Relaxed structures from a DFT study of Al(Me-amd)Cl2 adsorbed on Al-terminated NiAl(100)

They can include metastable forms and reference structures, such as a clean host or a free molecule. Learned potentials proposed many of the starting structures, and made any amorphous part.

A slab (Al49C4Cl2H9N2Ni36), relaxed in rev-vdW-DF2 with the first 48 atoms held:
102
Lattice="10.3862 0 0 -3.9947 9.5872 0 0 0 27.5" pbc="T T F"
Al 1.997 0.4 6
Al 5.992 1.198 6
Al -0.399 1.997 6
Al 3.595 2.796 6
Al 7.59 3.595 6
Al 1.198 4.394 6
Al 5.193 5.193 6
Al -1.198 5.992 6
Al 2.796 6.791 6
Al 6.791 7.59 6
Al 0.399 8.389 6
Al 4.394 9.188 6
Ni 0 0 7.44
Ni 3.995 0.799 7.44
Ni 7.989 1.598 7.44
Ni 1.598 2.397 7.44
Ni 5.593 3.196 7.44
Ni -0.799 3.995 7.44
Ni 3.196 4.794 7.44
Ni 7.19 5.593 7.44
Ni 0.799 6.392 7.44
Ni 4.794 7.19 7.44
Ni -1.598 7.989 7.44
Ni 2.397 8.788 7.44
Al 1.997 0.4 8.881
Al 5.992 1.198 8.881
Al -0.399 1.997 8.881
Al 3.595 2.796 8.881
Al 7.59 3.595 8.881
Al 1.198 4.394 8.881
Al 5.193 5.193 8.881
Al -1.198 5.992 8.881
Al 2.796 6.791 8.881
Al 6.791 7.59 8.881
Al 0.399 8.389 8.881
Al 4.394 9.188 8.881
Ni 0 0 10.321
Ni 3.995 0.799 10.321
Ni 7.989 1.598 10.321
Ni 1.598 2.397 10.321
Ni 5.593 3.196 10.321
Ni -0.799 3.995 10.321
Ni 3.196 4.794 10.321
Ni 7.19 5.593 10.321
Ni 0.799 6.392 10.321
Ni 4.794 7.19 10.321
Ni -1.598 7.989 10.321
Ni 2.397 8.788 10.321
Al 5.949 1.176 11.735
Al 7.592 3.609 11.737
Al -1.203 5.998 11.726
Al 0.402 8.416 11.742
Al 1.972 0.408 11.778
Al -0.392 1.988 11.754
Al 3.584 2.808 11.773
Al 1.243 4.404 11.754
Al 5.207 5.214 11.811
Al 2.838 6.783 11.795
Al 6.763 7.586 11.788
Al 4.395 9.132 11.784
Ni 7.931 1.576 13.04
Ni 0.79 6.442 13.119
Ni -1.601 7.978 13.146
Ni 5.613 3.165 13.215
Ni -0.761 4.025 13.162
Ni 7.226 5.568 13.24
Ni 3.941 0.816 13.305
Ni 1.582 2.417 13.301
Ni 2.403 8.78 13.283
Ni 6.307 9.566 13.313
Ni 3.327 4.813 13.355
Ni 4.825 7.169 13.473
Al 1.201 4.484 14.53
Al 1.944 0.351 14.599
Al 5.977 1.189 14.576
Al -0.439 2.031 14.558
Al 3.554 2.794 14.614
Al 7.703 3.52 14.589
Al -1.161 6.005 14.565
Al 2.747 6.791 14.647
Al 0.362 8.368 14.556
Al 6.873 7.58 14.653
Al 4.331 9.312 14.728
Al 5.381 5.099 14.816
N 8.69 2.403 16.043
C 8 1.1 16.399
N 6.485 1.39 16.498
H -0.769 4.133 16.824
Al 5.861 3.288 16.866
Cl 3.563 2.775 16.953
H 2.124 8.962 17.113
C -1.116 3.156 17.194
H 4.725 0.466 17.259
C 5.814 0.4 17.383
H 9.675 0.408 17.552
H -0.247 2.632 17.622
C 8.585 0.511 17.68
H 4.205 9.088 17.87
H 8.537 3.339 17.99
H 6.054 0.579 18.441
H 8.4 1.125 18.578
Cl 6.201 3.717 18.952

A slab (Al49C4Cl2H9N2Ni36), relaxed in rev-vdW-DF2 with the first 48 atoms held:
102
Lattice="10.3862 0 0 -3.9947 9.5872 0 0 0 27.5" pbc="T T F"
Al 1.997 0.4 6
Al 5.992 1.198 6
Al -0.399 1.997 6
Al 3.595 2.796 6
Al 7.59 3.595 6
Al 1.198 4.394 6
Al 5.193 5.193 6
Al -1.198 5.992 6
Al 2.796 6.791 6
Al 6.791 7.59 6
Al 0.399 8.389 6
Al 4.394 9.188 6
Ni 0 0 7.44
Ni 3.995 0.799 7.44
Ni 7.989 1.598 7.44
Ni 1.598 2.397 7.44
Ni 5.593 3.196 7.44
Ni -0.799 3.995 7.44
Ni 3.196 4.794 7.44
Ni 7.19 5.593 7.44
Ni 0.799 6.392 7.44
Ni 4.794 7.19 7.44
Ni -1.598 7.989 7.44
Ni 2.397 8.788 7.44
Al 1.997 0.4 8.881
Al 5.992 1.198 8.881
Al -0.399 1.997 8.881
Al 3.595 2.796 8.881
Al 7.59 3.595 8.881
Al 1.198 4.394 8.881
Al 5.193 5.193 8.881
Al -1.198 5.992 8.881
Al 2.796 6.791 8.881
Al 6.791 7.59 8.881
Al 0.399 8.389 8.881
Al 4.394 9.188 8.881
Ni 0 0 10.321
Ni 3.995 0.799 10.321
Ni 7.989 1.598 10.321
Ni 1.598 2.397 10.321
Ni 5.593 3.196 10.321
Ni -0.799 3.995 10.321
Ni 3.196 4.794 10.321
Ni 7.19 5.593 10.321
Ni 0.799 6.392 10.321
Ni 4.794 7.19 10.321
Ni -1.598 7.989 10.321
Ni 2.397 8.788 10.321
Al 3.621 2.808 11.736
Al 5.189 5.203 11.749
Al 0.39 8.38 11.745
Al 1.98 0.364 11.756
Al 6.027 1.232 11.768
Al -0.419 1.965 11.791
Al 7.591 3.585 11.782
Al 1.182 4.388 11.758
Al -1.207 5.981 11.761
Al 2.809 6.81 11.764
Al 6.773 7.597 11.787
Al 4.416 9.215 11.815
Ni 4.024 0.805 13.119
Ni 1.629 2.355 13.117
Ni 3.185 4.795 13.197
Ni 7.187 5.584 13.229
Ni 0.782 6.389 13.201
Ni 2.376 8.847 13.174
Ni 5.62 3.211 13.332
Ni -0.83 3.966 13.296
Ni -1.626 7.955 13.273
Ni 7.974 1.696 13.403
Ni 4.799 7.242 13.371
Ni 6.434 9.482 13.417
Al 3.564 2.752 14.546
Al 5.108 5.195 14.522
Al 2.084 0.413 14.577
Al -0.305 1.981 14.591
Al 1.239 4.348 14.576
Al -1.114 5.994 14.599
Al 2.718 6.832 14.557
Al 0.405 8.429 14.571
Al 5.946 1.197 14.654
Al 4.342 9.226 14.662
Al 7.58 3.731 14.764
Al 6.846 7.451 14.765
C -1.774 5.866 16.512
N 7.868 4.476 16.66
N 7.402 6.875 16.663
Cl 4.464 5.054 16.967
H -0.841 3.206 17.083
H -1.905 8.682 17.085
H 7.944 2.544 17.502
C 8.556 3.459 17.503
H 0.083 5.329 17.46
H -0.251 7.055 17.463
C -2.725 8.075 17.506
H 6.751 8.695 17.506
Al 6.514 5.457 17.555
C -0.721 6.068 17.591
H 8.685 3.786 18.545
H -2.481 7.82 18.547
H -1.094 5.994 18.628
Cl 6.594 5.472 19.675

A slab (Al49C4Cl2H9N2Ni36), relaxed in rev-vdW-DF2 with the first 48 atoms held:
102
Lattice="10.3862 0 0 -3.9947 9.5872 0 0 0 27.5" pbc="T T F"
Al 1.997 0.4 6
Al 5.992 1.198 6
Al -0.399 1.997 6
Al 3.595 2.796 6
Al 7.59 3.595 6
Al 1.198 4.394 6
Al 5.193 5.193 6
Al -1.198 5.992 6
Al 2.796 6.791 6
Al 6.791 7.59 6
Al 0.399 8.389 6
Al 4.394 9.188 6
Ni 0 0 7.44
Ni 3.995 0.799 7.44
Ni 7.989 1.598 7.44
Ni 1.598 2.397 7.44
Ni 5.593 3.196 7.44
Ni -0.799 3.995 7.44
Ni 3.196 4.794 7.44
Ni 7.19 5.593 7.44
Ni 0.799 6.392 7.44
Ni 4.794 7.19 7.44
Ni -1.598 7.989 7.44
Ni 2.397 8.788 7.44
Al 1.997 0.4 8.881
Al 5.992 1.198 8.881
Al -0.399 1.997 8.881
Al 3.595 2.796 8.881
Al 7.59 3.595 8.881
Al 1.198 4.394 8.881
Al 5.193 5.193 8.881
Al -1.198 5.992 8.881
Al 2.796 6.791 8.881
Al 6.791 7.59 8.881
Al 0.399 8.389 8.881
Al 4.394 9.188 8.881
Ni 0 0 10.321
Ni 3.995 0.799 10.321
Ni 7.989 1.598 10.321
Ni 1.598 2.397 10.321
Ni 5.593 3.196 10.321
Ni -0.799 3.995 10.321
Ni 3.196 4.794 10.321
Ni 7.19 5.593 10.321
Ni 0.799 6.392 10.321
Ni 4.794 7.19 10.321
Ni -1.598 7.989 10.321
Ni 2.397 8.788 10.321
Al 5.987 1.177 11.749
Al 7.616 3.599 11.746
Al 5.174 5.193 11.738
Al 1.986 0.402 11.767
Al -0.386 2.003 11.753
Al 3.592 2.794 11.763
Al 1.186 4.42 11.788
Al -1.182 6.015 11.795
Al 2.771 6.788 11.786
Al 6.811 7.595 11.759
Al 0.402 8.363 11.789
Al 4.387 9.178 11.764
Ni 7.978 1.59 13.131
Ni 7.162 5.567 13.147
Ni 3.982 0.776 13.211
Ni 5.636 3.211 13.171
Ni 4.819 7.184 13.155
Ni 1.611 2.423 13.29
Ni -0.786 4.042 13.289
Ni 3.179 4.758 13.255
Ni -1.591 8.044 13.306
Ni 2.358 8.771 13.327
Ni -3.982 9.556 13.282
Ni 0.771 6.434 13.459
Al -0.467 1.992 14.499
Al 6.043 1.241 14.567
Al 3.721 2.789 14.592
Al 7.583 3.588 14.619
Al 5.205 5.199 14.591
Al -1.306 6.004 14.643
Al 2.885 6.767 14.585
Al 6.773 7.53 14.607
Al 4.393 9.183 14.602
Al 1.979 0.446 14.661
Al 1.202 4.385 14.686
Al 0.363 8.489 14.72
N 2.12 0.386 16.727
N 0.092 8.669 16.684
H 0.234 1.319 16.936
Al 3.05 2.342 16.941
H 2.085 8.086 16.948
Cl 1.261 3.953 17.063
C -1.014 9.034 17.308
H -3.781 9.182 17.336
C 0.809 0.518 17.423
C 1.128 7.985 17.481
H 0.917 6.909 17.6
H 0.935 0.79 18.481
H 1.246 8.455 18.467
H -2.398 8.11 18.645
C -1.365 8.483 18.659
H -0.715 7.651 18.938
Cl 3.701 2.255 18.994
H -1.3 9.264 19.432

A slab (Al49C4Cl2H9N2Ni36), relaxed in rev-vdW-DF2 with the first 48 atoms held:
102
Lattice="10.3862 0 0 -3.9947 9.5872 0 0 0 27.5" pbc="T T F"
Al 1.997 0.4 6
Al 5.992 1.198 6
Al -0.399 1.997 6
Al 3.595 2.796 6
Al 7.59 3.595 6
Al 1.198 4.394 6
Al 5.193 5.193 6
Al -1.198 5.992 6
Al 2.796 6.791 6
Al 6.791 7.59 6
Al 0.399 8.389 6
Al 4.394 9.188 6
Ni 0 0 7.44
Ni 3.995 0.799 7.44
Ni 7.989 1.598 7.44
Ni 1.598 2.397 7.44
Ni 5.593 3.196 7.44
Ni -0.799 3.995 7.44
Ni 3.196 4.794 7.44
Ni 7.19 5.593 7.44
Ni 0.799 6.392 7.44
Ni 4.794 7.19 7.44
Ni -1.598 7.989 7.44
Ni 2.397 8.788 7.44
Al 1.997 0.4 8.881
Al 5.992 1.198 8.881
Al -0.399 1.997 8.881
Al 3.595 2.796 8.881
Al 7.59 3.595 8.881
Al 1.198 4.394 8.881
Al 5.193 5.193 8.881
Al -1.198 5.992 8.881
Al 2.796 6.791 8.881
Al 6.791 7.59 8.881
Al 0.399 8.389 8.881
Al 4.394 9.188 8.881
Ni 0 0 10.321
Ni 3.995 0.799 10.321
Ni 7.989 1.598 10.321
Ni 1.598 2.397 10.321
Ni 5.593 3.196 10.321
Ni -0.799 3.995 10.321
Ni 3.196 4.794 10.321
Ni 7.19 5.593 10.321
Ni 0.799 6.392 10.321
Ni 4.794 7.19 10.321
Ni -1.598 7.989 10.321
Ni 2.397 8.788 10.321
Al -1.224 5.969 11.744
Al 6.777 7.573 11.743
Al 0.399 8.417 11.741
Al 2.017 0.434 11.763
Al 5.992 1.203 11.758
Al -0.378 2.015 11.782
Al 3.589 2.796 11.781
Al 7.595 3.59 11.792
Al 1.199 4.377 11.786
Al 5.195 5.186 11.76
Al 2.795 6.782 11.764
Al 4.398 9.183 11.756
Ni 0.736 6.407 13.124
Ni -1.601 7.986 13.119
Ni 0.039 0.004 13.164
Ni 2.383 8.787 13.212
Ni 4.012 0.839 13.338
Ni 8.008 1.601 13.264
Ni 5.597 3.194 13.268
Ni -0.813 4.002 13.287
Ni 3.223 4.785 13.281
Ni 7.178 5.554 13.285
Ni 4.783 7.15 13.26
Ni 1.636 2.426 13.362
Al 6.836 7.616 14.527
Al 4.442 9.152 14.539
Al 1.996 0.353 14.595
Al 6.046 1.137 14.584
Al -0.387 1.975 14.632
Al 1.182 4.479 14.632
Al 5.212 5.227 14.636
Al -1.208 6.029 14.604
Al 2.711 6.81 14.588
Al 0.359 8.352 14.563
Al 3.644 2.837 14.684
Al 7.609 3.585 14.75
N 4.962 5.224 16.635
N 4.012 3.145 16.718
Cl 6.176 0.838 16.907
Al 6.173 3.231 16.907
H 6.304 6.777 17.03
H 3.441 1.176 17.168
C 3.98 4.458 17.153
H 4.596 7.262 17.19
H 2.148 2.369 17.441
C 5.313 6.444 17.378
C 3.231 2.188 17.537
H 2.139 4.404 18.244
C 3.116 4.901 18.282
H 2.963 5.986 18.258
H 5.382 6.236 18.455
H 3.53 2.243 18.594
Cl 6.395 3.534 19.051
H 3.597 4.637 19.243

A slab (Al49C4Cl2H9N2Ni36), relaxed in rev-vdW-DF2 with the first 48 atoms held:
102
Lattice="10.3862 0 0 -3.9947 9.5872 0 0 0 27.5" pbc="T T F"
Al 1.997 0.4 6
Al 5.992 1.198 6
Al -0.399 1.997 6
Al 3.595 2.796 6
Al 7.59 3.595 6
Al 1.198 4.394 6
Al 5.193 5.193 6
Al -1.198 5.992 6
Al 2.796 6.791 6
Al 6.791 7.59 6
Al 0.399 8.389 6
Al 4.394 9.188 6
Ni 0 0 7.44
Ni 3.995 0.799 7.44
Ni 7.989 1.598 7.44
Ni 1.598 2.397 7.44
Ni 5.593 3.196 7.44
Ni -0.799 3.995 7.44
Ni 3.196 4.794 7.44
Ni 7.19 5.593 7.44
Ni 0.799 6.392 7.44
Ni 4.794 7.19 7.44
Ni -1.598 7.989 7.44
Ni 2.397 8.788 7.44
Al 1.997 0.4 8.881
Al 5.992 1.198 8.881
Al -0.399 1.997 8.881
Al 3.595 2.796 8.881
Al 7.59 3.595 8.881
Al 1.198 4.394 8.881
Al 5.193 5.193 8.881
Al -1.198 5.992 8.881
Al 2.796 6.791 8.881
Al 6.791 7.59 8.881
Al 0.399 8.389 8.881
Al 4.394 9.188 8.881
Ni 0 0 10.321
Ni 3.995 0.799 10.321
Ni 7.989 1.598 10.321
Ni 1.598 2.397 10.321
Ni 5.593 3.196 10.321
Ni -0.799 3.995 10.321
Ni 3.196 4.794 10.321
Ni 7.19 5.593 10.321
Ni 0.799 6.392 10.321
Ni 4.794 7.19 10.321
Ni -1.598 7.989 10.321
Ni 2.397 8.788 10.321
Al 5.985 1.202 11.748
Al 3.588 2.826 11.749
Al 5.204 5.168 11.737
Al 4.388 9.204 11.743
Al 1.971 0.378 11.753
Al -0.409 1.997 11.775
Al 7.606 3.588 11.795
Al 1.204 4.415 11.792
Al -1.159 5.999 11.787
Al 2.767 6.783 11.761
Al 6.825 7.595 11.753
Al 0.381 8.368 11.777
Ni 4.815 7.166 13.03
Ni 3.935 0.822 13.122
Ni 1.604 2.373 13.172
Ni 5.593 3.199 13.214
Ni 7.223 5.606 13.229
Ni 2.394 8.791 13.19
Ni 7.956 1.57 13.29
Ni -0.787 4.001 13.29
Ni 3.237 4.855 13.32
Ni -1.626 7.973 13.34
Ni 6.348 9.555 13.268
Ni 0.861 6.426 13.429
Al 1.98 0.411 14.601
Al 5.91 1.193 14.571
Al -0.377 1.981 14.609
Al 3.591 2.773 14.569
Al 1.248 4.345 14.609
Al 5.25 5.177 14.595
Al -1.192 5.987 14.647
Al 2.957 6.887 14.645
Al 6.687 7.581 14.639
Al 0.402 8.485 14.594
Al 4.368 9.155 14.593
Al 7.589 3.521 14.696
N 4.1 7.839 16.074
C 5.498 7.255 16.382
N 5.424 5.738 16.503
Al 7.086 4.684 16.899
H 2.347 8.675 16.903
Cl -1.379 6.07 16.981
H 3.359 5.527 17.065
C 3.33 8.325 17.255
C 4.361 5.245 17.426
H 4.389 4.145 17.464
H 6.078 8.999 17.531
C 6.064 7.903 17.641
H 7.101 7.587 17.803
H 3.823 9.175 17.751
H 3.161 7.536 18.001
H 4.508 5.62 18.45
H 5.496 7.664 18.557
Cl 7.01 4.024 18.942
